DFT results

| formula | symmetry | system | theory | result |
|---|---|---|---|---|
| Er3Ni13B2 | P6/mmm | - | r²SCAN | D_calc 9.64 g/cm³; energy above the convex hull of competing phases 2 meV/atom; electronic density of states at the Fermi level N(EF) 0.50 per eV per atom |
| Ni2CeO4 | P4/nmm, tetragonal | - | r2SCAN+U | atomic volume 11.2 Å³ per atom |
| UPdMgO6 | P312, trigonal | - | r²SCAN | net magnetization 0.00 Bohr magnetons per atom |
| InZr3C2Sb | R3m, rhombohedral | - | PBEsol | G 74 GPa; elastic modulus (E) 186 GPa |
| MnCa3N3 | P6_3/m, hexagonal | - | HSE06 | net magnetization 0.00 Bohr magnetons per atom |
| monoclinic tungsten dioxide | - | - | HSE06 | K_HSE06 283 GPa; G_HSE06 135 GPa; HSE06 Young's modulus 350 GPa |
| BiSr2Li3 | R-3m, rhombohedral | (10-11) surface | r2SCAN+rVV10 | surface energy per unit area 0.57 J m⁻² |
| wurtz-stannite GaCd2AgS4 | - | P substituting for S (P_S) | the study of a defect (r2SCAN, against HSE06's band edges, with one trapped carrier's self-interaction removed) | formation energy of the defect with the Fermi level at mid-gap, under growth conditions that favour it 1.40 eV |
| Rh5Ge3 | Pbam, orthorhombic | (1 1 1) surface | r²SCAN | surface energy per unit area 1.76 J m⁻² |
| Si2BC2P | Cmc21 | - | r²SCAN | D_calc 3.13 g/cm³; energy above the convex hull of competing phases 186 meV/atom; cohesive energy Ec 5.87 eV per atom |
| TiPb3Ba4O12 | R-3c, rhombohedral | - | HSE06 | formation energy per atom -2.05 eV per atom |
| YMg5Zn14O(OH)20F19 | P1 | (001) surface | r²SCAN | surface energy per unit area 0.68 J m⁻² |
| Sr2C3 | C2/m, monoclinic | (1 1 -1) surface | r2SCAN+rVV10 | VBM depth below vacuum 2.69 eV |
| Ni2Sn5 | P-3m1 | - | r²SCAN | net magnetization 0.00 Bohr magnetons per atom |
| Sn2Sc3Ba2O2 | I4/mmm, tetragonal | - | r²SCAN | K0 65 GPa |
| Al2TeSe2 | I4_1md, tetragonal | - | HSE06 | calculated band gap 3.29 eV |